DFT results

When V7Hf2C6 (P1, no. 1) is calculated with HSE06 hybrid DFT, the average DOS within approximately ±0.4 eV of the Fermi level is 0.274 states/eV per atom.
When Ni3Co3Ge2Si4 (Pm, no. 6) (under 8 GPa pressure) is calculated with BEEF-vdW (remark: doubtful: the average over energy may be far from the value at the Fermi level itself, and can even change the other way), the average DOS within approximately ±0.4 eV of the Fermi level is 0.535 states/eV per atom.
When Cd6S2Se3Te (Cm, no. 8) (+1.6% (001) biaxial strain) is calculated with DFT-LDA, the average volume per atom is 27.7 Å^3/atom.
We ran DFT-LDA on Nb4P5 (I4/m, no. 87) (+1% (001) biaxial strain) and found that its calculated electronic band gap is 0.00 eV.
We ran PET-OMat-S (machine-learned potential) on AlRh4Nb (F-43m, no. 216) and found that its formation enthalpy is -0.23 eV atom⁻¹.
We ran BEEF-vdW on Hg4MgS2Se3 (R3m, no. 160) (-1.5% (0001) biaxial strain) and found that its total energy per atom referenced to zero strain is 3.050 meV atom⁻¹ and its mean in-plane stress (negative in compression) is -1.103 GPa.
When Am4AsP3 (Pm-3m, no. 221) is calculated with r2SCAN meta-GGA, the formation enthalpy is -1.34 eV atom⁻¹.
We ran r2SCAN meta-GGA on Zn4PbS5 (I-4m2, no. 119) and found that its calculated direct band gap is 1.956 eV.